optPBE-vdW gives ordered Si0.1Ge0.9 [#119] an E_form of 0.0 eV/atom.

DFT (PBEsol) gives BAl2P2As [#119] an E_form of -0.2 eV/atom.

LAK predicts that ZrNi2Cu [I4/mmm] has an E_form of -0.2 eV/atom.

hybrid DFT (HSE06) predicts that Al3W2V [#123] (remark: doubtful: the cell isn't fully relaxed) has an E_form of 0.2 eV/atom.

PET-OMat-S (machine-learned potential) gives La2Co2AlSi [#99] an E_form of -0.5 eV/atom.

hybrid DFT (HSE06) gives Sr2Ca [#166] an E_form of 0.0 eV/atom.

MACE-MPA-0 (machine-learned potential) gives Ba3PbZr2O9 [P-3m1] an E_form of -2.9 eV/atom.

DFT (PBEsol) predicts that TaNi2Si2 [#139] has an E_form of -0.6 eV/atom.

MACE-MPA-0 (machine-learned potential) predicts that Hg7Se4Te3 [R3m] has an E_form of 0.0 eV/atom.

hybrid DFT (HSE06) predicts that Nb2Mn3Sn [R-3m] (remark: doubtful) has an E_form of 0.2 eV/atom.

vdW-DF3-opt2 gives ordered PbS0.5Se0.25Te0.25 [#121] an E_form of -0.3 eV/atom.

PET-OMAD-S (machine-learned potential) predicts that In3N2P [I-4m2] has an E_form of 0.0 eV/atom.

hybrid DFT (HSE06) gives BaMgCu2 [#166] an E_form of -0.1 eV/atom.

DFT (r2SCAN) gives Cs2MgICl3 [Immm] an E_form of -2.1 eV/atom.

BEEF-vdW predicts that ordered Zr0.5Ti0.5GeSb [#99] has an E_form of -0.5 eV/atom.

PET-OMAD-S (machine-learned potential) predicts that Ti6C [#162] has an E_form of -0.2 eV/atom.

optB88-vdW predicts that ordered In0.6Ga0.4P0.4Sb0.6 [#160] (remark: doubtful: it includes the strain energy of another functional's geometry) has an E_form of -0.1 eV/atom.

SevenNet-l3i5 (machine-learned potential) predicts that ordered PdIn0.5Ga0.5 [#123] has an E_form of -0.6 eV/atom.

MACE-MPA-0 (machine-learned potential) gives ordered Ta0.2Nb0.8N [#38] an E_form of -1.1 eV/atom.

SevenNet-0 (machine-learned potential) predicts that ordered GeS0.25Se0.5Te0.25 [#65] has an E_form of -0.2 eV/atom.

MACE-MPA-0 (machine-learned potential) predicts that Mg2PbSnS4 [#10] has an E_form of -0.9 eV/atom.

hybrid DFT (HSE06) predicts that LaCuIn3 [#107] (remark: doubtful: it includes the strain energy of another functional's geometry) has an E_form of -0.5 eV/atom.

hybrid DFT (HSE06) predicts that Nb2MoRh [#225] (remark: doubtful: it includes the strain energy of another functional's geometry) has an E_form of -0.3 eV/atom.

DFT (PBEsol) gives Sc2VZn [P4/mmm] (remark: not the ground state; doubtful) an E_form of 0.0 eV/atom.